Computed values

- orthorhombic SnSi₄C₅ (#44): rSCAN (remark: doubtful: it includes the strain energy of another functional's geometry) formation energy -0.08 eV per atom
- NiZn (R-3m), started as C2/m: GGA-PBE formation energy -0.14 eV per atom
- monoclinic iridium diphosphide (#14): PET-OMat-S+D3(BJ) (machine-learned potential) formation energy -0.78 eV per atom
- trigonal Ga₃InY₂N₆ (#157): PET-OMat-S (machine-learned potential) formation energy -0.64 eV per atom
- trigonal NbTaC₂ (#156): MACE-MPA-0 (machine-learned potential) formation energy -0.60 eV per atom
- ZrVSi2 (Pmc21): GGA-PBE formation energy -0.56 eV per atom
- trigonal SnSi₇C₈ (#156): DFT-LDA (remark: doubtful: it includes the strain energy of another functional's geometry) formation energy -0.05 eV per atom
- monoclinic Ti₃SrBa₂O₉ (#8): r²SCAN formation energy -3.46 eV per atom
- rhombohedral RuNi₂Co₂ (#166): GGA-PBEsol (remark: not the ground state) formation energy 0.13 eV per atom
- hexagonal SnMgNa₂ (#194): MACE-MPA-0 (machine-learned potential) formation energy -0.20 eV per atom
- Ni3AgAl4 (Cmmm): WC (remark: doubtful: it includes the strain energy of another functional's geometry) formation energy -0.49 eV per atom
- CoNi2Al3 (P21/m): GGA-PBE formation energy -0.62 eV per atom
- rhombohedral CoAl₃N (#160): GGA-PBE formation energy -0.11 eV per atom
- monoclinic Cu₂P₂Se₇ (#12): GGA-PBEsol formation energy 0.10 eV per atom
- SnGe6Si (P3m1): r2SCAN+rVV10 (remark: doubtful: it includes the strain energy of another functional's geometry) formation energy 0.05 eV per atom
- trigonal MnCr₂P₃ (#164): DFT-LDA (remark: doubtful: it includes the strain energy of another functional's geometry) formation energy -0.58 eV per atom
- TaMoS3Te (P3m1): PET-OMAD-S (machine-learned potential) (remark: doubtful: it includes the strain energy of another functional's geometry) formation energy -0.86 eV per atom
- orthorhombic AlScN₂ (#33): GGA-PBE formation energy -1.50 eV per atom
- hexagonal titanium orthosilicate (#173): GGA-PBEsol formation energy -2.96 eV per atom
- monoclinic Al₂In₄Sb₂PN₃ (#6): MACE-MPA-0 (machine-learned potential) formation energy -0.20 eV per atom
- trigonal Al₅Ga₅C₆As₂ (#156): MACE-MPA-0 (machine-learned potential) formation energy 0.20 eV per atom
- orthorhombic VTiGe₂ (#25): r²SCAN (remark: doubtful: it includes the strain energy of another functional's geometry) formation energy -0.29 eV per atom
- CuPt-ordered AlInP₂ (#160): SCAN formation energy -0.51 eV per atom
- NaLaTa2O7 (P4/mmm): SevenNet-l3i5 (machine-learned potential) formation energy -2.86 eV per atom